DFT results

Calculations on KNa2CuH4 in I-4 with r²SCAN yield a mean atomic volume of 15.2 Å^3/atom.
With r²SCAN, we obtain for PrBa2SbO6 in Fm-3m a C11 of 275 GPa, a C12 of 65.0 GPa and a C44 of 46.3 GPa.
Calculations on C8H20Cl4CuN2O4 in P2_1/c with r2SCAN+rVV10 yield a mean atomic volume of 10.0 Å^3/atom.
Calculations on AlFe2O4 in I-4m2 with r2SCAN+U yield a theoretical density of 4.72 g/cm3.
Calculations on CaLaMnFeO6 in Pc with r2SCAN+U yield a C46 of -1.3 GPa.
With r²SCAN, we obtain for Y3Co2B2N3 in I4/mmm a mean net atomic charge of Y from Bader analysis of 1.94 e, a mean net atomic charge of Co from Bader analysis of -0.18 e, a mean net atomic charge of B from Bader analysis of 0.34 e and a mean net atomic charge of N from Bader analysis of -2.05 e.
Calculations on DyCe2K3Se6 in C2/m with r2SCAN+rVV10 yield a formation energy from the elements of -2.03 eV/atom.
Calculations on MgB12C2 in C2/c with r²SCAN yield a density of states effective mass for electrons of 0.45 m₀, a N_c at room temperature of 7.6e+18 cm^-3, an energy of the next conduction band above the lowest one of 0.37 eV, a m_h of 0.66 m₀, a density-of-states mass m_d* for holes of 2.0 m₀ and a valence band effective density of states N_v at room temperature of 7e+19 cm^-3.
Calculations on Pt4Pd3V in I4/mmm with r²SCAN yield a maximum spin moment within an atomic sphere of 1.06 Bohr magnetons.
Calculations on Bi5Ca8At in I-4 with r2SCAN+rVV10 yield a nearest-neighbour bond length d(Ca–Bi) of 3.15 angstrom and a nearest-neighbour bond length d(Ca–At) of 3.38 angstrom.
Calculations on Zr4C2Bi in R-3m with r²SCAN yield a d(log moment)/d(log volume) of 2.90 and a hydrostatic bulk modulus of 122 GPa.
Calculations on La3GeTe2 in C2/c with r2SCAN+rVV10 yield a centre of gravity of the occupied Ge 4p states with respect to the Fermi energy of -1.46 eV, a number of 5s electrons per tellurium atom in filled states of 1.6, a centre of gravity of the occupied Te 5s states with respect to the Fermi energy of -11.97 eV, a number of 5p electrons per tellurium atom in filled states of 4.4 and a centre of gravity of the occupied Te 5p states with respect to the Fermi energy of -3.70 eV.